DFT results

r2SCAN+rVV10 gives Ni replacing Cr in Cr$_2$Si$_2$O$_7$ (C2/m) (sublattice concentration 1/6) (remark: not the ground state) a total spin magnetic moment of the cell of 16 Bohr magnetons and a maximum spin magnetic moment on a single atom of 2.499 Bohr magnetons.

SCAN+rVV10 predicts that Ge substituting for In (next to 3 P and 1 Sb) in In4P2AsSb (P3m1) (1 in 16) (remark: doubtful: the moment doesn't fit the electron count, so bands are partly filled on this k-mesh) has a total spin magnetic moment of the cell of 0.667 Bohr magnetons and a maximum spin magnetic moment on a single atom of 0.083 Bohr magnetons.

TM gives a neutral Sn vacancy in HfSn$_2$GeO$_8$ (Cmmm) (24-atom supercell) a total spin magnetic moment of the cell of 4.001 Bohr magnetons and a maximum spin magnetic moment on a single atom of 0.641 Bohr magnetons.

r²SCAN gives Si replacing O (next to 2 Mg and 2 Ti) in karrooite (magnesium dititanate) (sublattice concentration 1/30) a total spin magnetic moment of the cell of 2 Bohr magnetons and a maximum spin magnetic moment on a single atom of 0.751 Bohr magnetons.

r2SCAN+D3(BJ)-ATM predicts that a neutral Rb self-interstitial in RbGeSbBr$_6$ (P312) (27-atom supercell) has a total spin magnetic moment of the cell of 1 Bohr magnetons.

GGA-PBEsol predicts that Si replacing Sb in La$_3$SbO$_3$ (P$\bar{1}$) (sublattice concentration 1/4) (remark: doubtful) has a total spin magnetic moment of the cell of 0.331 Bohr magnetons and a maximum spin magnetic moment on a single atom of 0.104 Bohr magnetons.

r²SCAN gives Ti replacing Au in NbAu$_2$ (P6/mmm) (sublattice concentration 1/18) (remark: doubtful) a total spin magnetic moment of the cell of 2.759 Bohr magnetons.

DFT-LDA predicts that As replacing S (site 3 of 4) in Hf$_3$PtS$_8$ (C2/m) (sublattice concentration 1/24) has a total spin magnetic moment of the cell of 1 Bohr magnetons and a maximum spin magnetic moment on a single atom of 0.201 Bohr magnetons.

HSE gives a neutral In-on-As antisite defect (site 3 of 3) in InGaAsSb (Pmm2) (24-atom supercell) (remark: doubtful) a total spin magnetic moment of the cell of 0.500 Bohr magnetons and a maximum spin magnetic moment on a single atom of 0.093 Bohr magnetons.

MS1 gives a neutral O self-interstitial in BaSr$_2$O (Fd$\bar{3}$m) (32-atom supercell) (remark: doubtful: the moment doesn't fit the electron count, so bands are partly filled on this k-mesh) a total spin magnetic moment of the cell of 6.5 Bohr magnetons and a maximum spin magnetic moment on a single atom of 0.077 Bohr magnetons.

r2SCAN+rVV10 gives In replacing Hg in Rb$_2$K$_2$HgP$_2$ (R$\bar{3}$m) (sublattice concentration 1/4) (remark: doubtful) a total spin magnetic moment of the cell of 0.500 Bohr magnetons and a maximum spin magnetic moment on a single atom of 0.030 Bohr magnetons.

DFT-LDA predicts that Ga replacing Ge in Bi$_2$Ge$_3$O$_9$ (P6$_3$/m) (sublattice concentration 1/6) (remark: doubtful) has a total spin magnetic moment of the cell of 0.374 Bohr magnetons and a maximum spin magnetic moment on a single atom of 0.033 Bohr magnetons.